Simulation summary

We ran r2SCAN+D3(BJ) on Be2Cd2Se3S (space group Cm) and found that its static dielectric constant is 9.3.
When ordered Ba0.8Ca0.2S (space group R-3m, #166) is calculated with GGA-PBEsol, the static dielectric constant is 14.4.
We ran r²SCAN on CdCN2 (space group I-4m2, #119) and found that its static dielectric constant is 7.3.
When potassium silver rhodium fluoride (K2AgRhF6) (space group Fm-3m, #225) is calculated with r2SCAN+D3(BJ), the static dielectric constant is 12.4.